Ba$_2$SrS$_3$ (P$\bar{3}$m1)
functional: DFT (r2SCAN)
volume per atom: 31.2 A^3/atom

Mg$_4$Sc$_5$Ni (P4/mmm), ε_[001] = -1%, uniaxial
functional: vdW-DF-C09
near-Fermi-level density of states (DOS, window half-width ≈ 0.2 eV): 0.998 states/eV per atom
energy relative to the unstrained structure: 0.232 meV atom⁻¹
uniaxial stress σ (positive in tension): -0.322 GPa